{"formula": "MgGa2GeN4", "sg": "I-42m", "case": "Ge vacancy", "xc": "r2SCAN with HSE06 band edges", "remark": "further charges may be stable", "(2-/3-) charge transition level above the VBM [eV]": 3.35, "(2-/3-) charge transition level below the CBM [eV]": 0.08}
{"formula": "Zn2TaN3", "sg": "Cmc21, orthorhombic", "case": "W(Ta) center", "xc": "HSE06", "(1+/0) charge transition level above the VBM [eV]": 2.79, "(1+/0) charge transition level below the CBM [eV]": 0.71, "(0/1-) charge transition level above the VBM [eV]": 3.04, "(0/1-) charge transition level below the CBM [eV]": 0.45}
{"formula": "MgZn2S3", "sg": "Imm2", "case": "N on S's site, site 2b at 0 0.5 0.23", "xc": "HSE06", "(3+/2+) charge transition level above the VBM [eV]": 0.05, "(3+/2+) charge transition level below the CBM [eV]": 3.65, "(0/1-) charge transition level above the VBM [eV]": 0.64, "(0/1-) charge transition level below the CBM [eV]": 3.05}
{"formula": "SrMgB2O5", "sg": "P21/c", "case": "B vacancy, site 4e at 0.18 0.09 0.43", "xc": "r2SCAN with HSE06 band edges", "(1-/2-) charge transition level above the VBM [eV]": 3.70, "(1-/2-) charge transition level below the CBM [eV]": 2.92, "(2-/3-) charge transition level above the VBM [eV]": 3.80, "(2-/3-) charge transition level below the CBM [eV]": 2.82}
{"formula": "CeHf3O8", "sg": "P-1", "case": "Ce vacancy", "xc": "r2SCAN with HSE06 band edges", "(1-/4-) charge transition level above the VBM [eV]": 1.97, "(1-/4-) charge transition level below the CBM [eV]": 1.95}
{"formula": "orthorhombic germanium(II) sulfide", "case": "O(S) center", "xc": "HSE06", "(0/2-) charge transition level above the VBM [eV]": 1.66, "(0/2-) charge transition level below the CBM [eV]": 0.03}
{"formula": "ScWN3", "sg": "P21/m, monoclinic", "case": "C(N) center, reduced coordinates (0.63, 0.25, 0.11), position 2e", "xc": "HSE06", "(3+/2+) charge transition level above the VBM [eV]": 0.29, "(3+/2+) charge transition level below the CBM [eV]": 2.30, "(2+/1+) charge transition level above the VBM [eV]": 0.70, "(2+/1+) charge transition level below the CBM [eV]": 1.88, "(1+/0) charge transition level above the VBM [eV]": 0.90, "(1+/0) charge transition level below the CBM [eV]": 1.68}
{"formula": "alpha-quartz silicon(IV) oxide", "sg": "P3221, trigonal", "case": "(v(Si)–H(i)) defect complex", "xc": "PBE0", "remark": "v_Si–H_i(-3) may not be converged", "(2-/3-) charge transition level above the VBM [eV]": 4.93}
{"formula": "hexagonal gallium mononitride", "case": "(As(N)–C(N)) defect complex", "xc": "HSE06", "(0/1-) charge transition level above the VBM [eV]": 1.44, "(0/1-) charge transition level below the CBM [eV]": 1.75}
{"formula": "Ca2CuZn2P3", "sg": "P63/mmc, hexagonal", "case": "Li(Zn) center", "xc": "r2SCAN with HSE06 band edges", "remark": "Its formation energy is below zero at every Fermi level, so either the crystal takes up this defect in bulk, or a competing phase that would limit it isn't listed", "(0/1-) charge transition level above the VBM [eV]": 0.02, "(0/1-) charge transition level below the CBM [eV]": 0.87}
{"formula": "AgIr(SO4)2", "sg": "C2/m, monoclinic", "case": "Ir(i) center", "xc": "DD-RSH-CAM", "remark": "further charges may be stable", "(3+/0) charge transition level above the VBM [eV]": 1.73, "(3+/0) charge transition level below the CBM [eV]": 4.15, "(0/1-) charge transition level above the VBM [eV]": 4.61, "(0/1-) charge transition level below the CBM [eV]": 1.26}
{"formula": "wurtzite beryllium monoxide", "case": "(Li(Be)–v(Be)) defect complex", "xc": "HSE06", "remark": "Li_Be–v_Be(+1) can rearrange into a lower defect; Li_Be–v_Be can rearrange into a lower defect", "(1+/0) charge transition level above the VBM [eV]": 0.40, "(1+/0) charge transition level below the CBM [eV]": 9.18}
{"formula": "Ba2Mg3F10", "sg": "C2/m, monoclinic", "case": "Ba(Mg) center, Wyckoff position 4i (0.43, 0, 0.55)", "xc": "HSE06", "(1+/0) charge transition level above the VBM [eV]": 1.29, "(1+/0) charge transition level below the CBM [eV]": 8.20}
{"formula": "Cd2SeS", "sg": "P-4m2", "case": "F on S's site", "xc": "r2SCAN+rVV10 with HSE06 band edges", "remark": "further charges may be stable", "(1+/1-) charge transition level above the VBM [eV]": 1.73, "(1+/1-) charge transition level below the CBM [eV]": 0.03}
{"formula": "baddeleyite-type hafnium(IV) oxide", "case": "(Si(Hf)–Ta(Hf)) defect complex", "xc": "HSE06", "remark": "some electrons of Si_Hf–Ta_Hf(-2) may be the host's own", "(1-/2-) charge transition level above the VBM [eV]": 5.09, "(1-/2-) charge transition level below the CBM [eV]": 0.60}
{"formula": "Ba13Sn8Si6As22", "sg": "I-42m, tetragonal", "case": "La(Ba) center, crystallographic position 16j, x/a = 0.13, y/b = 0.37, z/c = 0.58", "xc": "r2SCAN+rVV10 with HSE06 band edges", "remark": "further charges may be stable", "(1+/1-) charge transition level above the VBM [eV]": 1.03, "(1+/1-) charge transition level below the CBM [eV]": 0.14}
{"formula": "monoclinic gallium sesquioxide", "case": "(C(O)–Ti(Ga)) defect complex", "xc": "r2SCAN", "remark": "C_O–Ti_Ga(+6) has rearranged away from the named sites; C_O–Ti_Ga(+6) may not be converged; the host may rearrange around C_O–Ti_Ga(+5); C_O–Ti_Ga(+5) may not be converged; the host may rearrange around C_O–Ti_Ga(+6)", "(6+/5+) charge transition level above the VBM [eV]": -0.02}
{"formula": "chalcopyrite BeGeP2", "case": "C(P) center", "xc": "r2SCAN with HSE06 band edges", "(0/1-) charge transition level above the VBM [eV]": 0.06, "(0/1-) charge transition level below the CBM [eV]": 1.56}
{"formula": "Y(CN2)F", "sg": "P21/m, monoclinic", "case": "Si(N) center, reduced coordinates (0.56, 0.25, 0.78), position 2e", "xc": "HSE06", "remark": "further charges may be stable", "(3+/2+) charge transition level above the VBM [eV]": 1.59, "(3+/2+) charge transition level below the CBM [eV]": 2.96, "(2+/1+) charge transition level above the VBM [eV]": 1.93, "(2+/1+) charge transition level below the CBM [eV]": 2.63, "(1+/0) charge transition level above the VBM [eV]": 2.06, "(1+/0) charge transition level below the CBM [eV]": 2.50}
{"formula": "monoclinic ZrO2", "sg": "P21/c", "case": "La on Zr's site next to N on O's site", "xc": "HSE06", "remark": "the host may rearrange around La_Zr–N_O(+4)", "(4+/3+) charge transition level above the VBM [eV]": 1.11, "(4+/3+) charge transition level below the CBM [eV]": 4.10}
{"formula": "sapphire (aluminum(III) oxide)", "case": "(F(O)–N(O)) defect complex", "xc": "HSE06", "remark": "F_O–N_O(+4) may not be converged; the host may rearrange around F_O–N_O(+4)", "(4+/3+) charge transition level above the VBM [eV]": 0.59, "(4+/3+) charge transition level below the CBM [eV]": 7.52}
{"formula": "3R-silver indium oxide", "case": "Ni(In) center", "xc": "DD-RSH-CAM", "(0/1-) charge transition level above the VBM [eV]": 0.51, "(0/1-) charge transition level below the CBM [eV]": 1.85}
{"formula": "Mg5(BO3)3F", "sg": "Pnma", "case": "Al on Mg's site, site 4c at 0.08 0.25 0.0", "xc": "HSE06", "(1+/1-) charge transition level above the VBM [eV]": 6.32, "(1+/1-) charge transition level below the CBM [eV]": 0.95}
{"formula": "sodium hexafluoroscandate (Na3ScF6)", "sg": "P21/c, monoclinic", "case": "H(i) center", "xc": "DD-RSH-CAM", "(1+/1-) charge transition level above the VBM [eV]": 9.84, "(1+/1-) charge transition level below the CBM [eV]": 4.09}
{"formula": "Mg3WO6", "sg": "R-3, rhombohedral", "case": "H(i) center", "xc": "DD-RSH-CAM", "(1+/0) charge transition level above the VBM [eV]": 4.75, "(1+/0) charge transition level below the CBM [eV]": 1.58, "(0/1-) charge transition level above the VBM [eV]": 5.74, "(0/1-) charge transition level below the CBM [eV]": 0.60}
{"formula": "Na2Se3", "sg": "Pnma", "case": "Cl on Se's site, site 4c at 0.25 0.25 0.84", "xc": "r2SCAN with HSE06 band edges", "remark": "further charges may be stable", "(1+/1-) charge transition level above the VBM [eV]": 0.40, "(1+/1-) charge transition level below the CBM [eV]": 1.00}
{"formula": "Sr2SmSbO6", "sg": "P21/c, monoclinic", "case": "vanadium substitutional on Sb", "xc": "HSE06", "remark": "4f levels left out", "(2+/0) charge transition level above the VBM [eV]": 1.23, "(2+/0) charge transition level below the CBM [eV]": 4.40, "(0/1-) charge transition level above the VBM [eV]": 2.65, "(0/1-) charge transition level below the CBM [eV]": 2.98, "(1-/2-) charge transition level above the VBM [eV]": 3.76, "(1-/2-) charge transition level below the CBM [eV]": 1.87}
{"formula": "wurtsalt ZnZrN2", "sg": "P3m1, trigonal", "case": "N(i) center", "xc": "HSE06", "remark": "further charges may be stable", "(3+/2+) charge transition level above the VBM [eV]": 0.54, "(3+/2+) charge transition level below the CBM [eV]": 2.67, "(2+/1+) charge transition level above the VBM [eV]": 0.79, "(2+/1+) charge transition level below the CBM [eV]": 2.41, "(1+/1-) charge transition level above the VBM [eV]": 1.01, "(1+/1-) charge transition level below the CBM [eV]": 2.19}
{"formula": "Tm6UO12", "sg": "R-3", "case": "Mg on Tm's site", "xc": "r2SCAN with HSE06 band edges", "remark": "4f levels left out", "(0/1-) charge transition level above the VBM [eV]": 1.23, "(0/1-) charge transition level below the CBM [eV]": 2.49}
{"formula": "stibnite Sb2S3", "sg": "Pnma", "case": "Cl on S's site, site 4c at 0.38 0.25 0.56", "xc": "r2SCAN+rVV10 with HSE06 band edges", "(1+/1-) charge transition level above the VBM [eV]": 1.41, "(1+/1-) charge transition level below the CBM [eV]": 0.41}
{"formula": "Mg3Si6P8", "sg": "P4332", "case": "Se on P's site, site 24e at 0.11 0.14 0.38", "xc": "r2SCAN with HSE06 band edges", "(1+/1-) charge transition level above the VBM [eV]": 2.09, "(1+/1-) charge transition level below the CBM [eV]": 0.59}
{"formula": "pre-perovskite lead(II) titanate", "case": "Tl(Pb) center", "xc": "r2SCAN with HSE06 band edges", "(1+/1-) charge transition level above the VBM [eV]": 1.13, "(1+/1-) charge transition level below the CBM [eV]": 2.38}